DFT results

plasma-free ALD of Ru metal on Ru(0001) with [RuCl2(CO)3]2 and (CH3)3CNH2, doses: 10 Pa for 2 s then 100 Pa for 10 s, with 5 s purges
functional: a mean-field microkinetic model on rev-vdW-DF2 (worse than guessing on published processes)
remark: this model missed its lab check; the model has no sink for the precursor's carbon, so any that stays limits growth; no growth of Ru; that may be false, as this functional puts deposition too far uphill
net growth per cycle (GPC) of Ru at 100 °C: 0.00 atoms/nm²
net growth per cycle (GPC) of Ru at 200 °C: 0.00 atoms/nm²